compound; space group; theory; largest local spin magnetic moment μ_spin [μB]
AlFe₂Mn; I4/mmm; mBEEF; 2.505